formula, case, functional, remark, result
β-Si3N4(0001) with 6.0 NH2 and 6.0 NH per nm², "reaction N-H* + SiH3(NSi2H6) → N-SiH2(NSi2H6)* + H2 (first ligand exchange), 1.50 nm² cell", transition-state theory on ωB97M-V//r2SCAN+rVV10, r2SCAN+rVV10 missed its lab check on barriers, "base-10 logarithm of the rate constant (s⁻¹) at 300 °C, with the adsorbed state as the initial state -0.8; base-10 logarithm of the rate constant (s⁻¹) at 400 °C, with the adsorbed state as the initial state 0.9"
α-quartz SiO2(0001) with a geminal silanol density of 9.7 × 10^14 OH/cm², "etch step (*O)2Si(OH)2 + HF(g) + H2O(g) → (*O)SiF(OH)2 + *OH + H2O(g) (HF breaking the Si-O back bond, with H2O as the proton's relay), periodic surface cell, 1.44 nm² in area", transition-state theory on rev-vdW-DF2//r2SCAN+rVV10, r2SCAN+rVV10 missed its lab check on barriers; the products lie above the transition state, "base-10 logarithm of the forward rate constant in s⁻¹ at 25 °C, with the adsorbed state as the initial state -15.2; base-10 logarithm of the forward rate constant in s⁻¹ at 250 °C, with the adsorbed state as the initial state -3.9; base-10 logarithm of the forward rate constant in s⁻¹ at 600 °C, with the adsorbed state as the initial state 2.1"
bare GaN(10-10), "reaction MoO2Cl2 → MoO2Cl* + Cl* (dissociative adsorption), 0.99 nm² cell", transition-state theory on RPBE//r2SCAN+rVV10, r2SCAN+rVV10 missed its lab check on barriers; a higher saddle may lie on the way; the saddle covers only a later part of the step; the saddle may be that of another motion, "log10[k(100 °C)/s⁻¹], starting from the first state of the path 4.9; log10[k(200 °C)/s⁻¹], starting from the first state of the path 6.5; log10[k(300 °C)/s⁻¹], starting from the first state of the path 7.5; log10[k(400 °C)/s⁻¹], starting from the first state of the path 8.2"
bare GaAs(110) surface, "reaction Mg(C5H5)2(g) → MgC5H5* + C5H5* (dissociative adsorption; MgC5H5 goes to the Ga atom and C5H5 to the As atom) at two top atoms that surface each other across a trough (bare Ga and bare As), slab model with a 1.35 nm² lateral cell", transition-state theory on rev-vdW-DF2//r2SCAN+rVV10, r2SCAN+rVV10 missed its lab check on barriers; a lower path may exist, "log k (base 10, s⁻¹) relative to an intermediate as the starting state, T = 400 °C -2.0; log k (base 10, s⁻¹) relative to an intermediate as the starting state, T = 550 °C 0.8; log k (base 10, s⁻¹) relative to an intermediate as the starting state, T = 700 °C 2.8"
"Si(100)-(2×1), with one OH and one H on each dimer, and every OH on the same side of the row", "reaction O-H* + AlCl3 → O-AlCl2* + HCl (first ligand exchange), 1.18 nm² cell", transition-state theory on HSE06-D3(BJ)//r2SCAN+rVV10, r2SCAN+rVV10 missed its lab check on barriers, log_10 k(100 °C) for barrier crossing by the adsorbed reactant (k in s⁻¹) 0.5; log_10 k(200 °C) for barrier crossing by the adsorbed reactant (k in s⁻¹) 3.0; log_10 k(300 °C) for barrier crossing by the adsorbed reactant (k in s⁻¹) 4.7; log_10 k(400 °C) for barrier crossing by the adsorbed reactant (k in s⁻¹) 5.9
"amorphous Si2N2O with 1.7 NH2, 3.4 OH and 3.4 NH per nm²", "etch step (*NH)2(*O)SiF + HF(g) + H2O(g) → (*NH)(*O)SiF2 + *NH2 + H2O(g) (HF breaking the Si-N back bond, with H2O as the proton's relay), at the Si that starts bonded to F at 1.59, O at 1.64, N at 1.69 and N at 1.71 Å, whose 1.71 Å bond breaks, 1.18 nm² cell", transition-state theory on RPBE//r2SCAN+rVV10, "r2SCAN+rVV10 missed its lab check on barriers; its edge-sharing tetrahedra may be unusually reactive; one patch of a glass that a learned potential made; one site of one small amorphous model; the surface is metastable, as it has a lower form", "log10 of the forward rate constant (s⁻¹) at 25 °C, starting from the adsorbed reactant -7.9; log10 of the forward rate constant (s⁻¹) at 250 °C, starting from the adsorbed reactant 0.3; log10 of the forward rate constant (s⁻¹) at 600 °C, starting from the adsorbed reactant 4.6"
H-covered Si(001)-2×1, "reaction SnCl2(g) + H* → SnHCl2* (insertion in a surface bond) at a surface Ge atom next to Si, 2.36 nm² cell", transition-state theory on HSE06-D3(BJ)//r2SCAN+rVV10 with a ωB97M-V cluster correction, not checked against measurements, log_10 k(800 °C) for barrier crossing by the adsorbed reactant (k in s⁻¹) 5.5; log_10 k(1000 °C) for barrier crossing by the adsorbed reactant (k in s⁻¹) 6.6
"clean strained Si(001)-(2×1), ε∥ = +1.5%", "reaction C (second layer) + Si (top layer) → C (top layer) + Si (second layer) (direct exchange between the top two layers; the two bonded atoms swap places directly, with no adatom or vacancy to help), slab model with a 2.44 nm² lateral cell", transition-state theory on RPBE//r2SCAN+rVV10, not checked against measurements, "log k (base 10, s⁻¹) relative to an intermediate as the starting state, T = 400 °C 1.2; log k (base 10, s⁻¹) relative to an intermediate as the starting state, T = 600 °C 3.9; log k (base 10, s⁻¹) relative to an intermediate as the starting state, T = 800 °C 5.7; log k (base 10, s⁻¹) relative to an intermediate as the starting state, T = 1000 °C 6.9"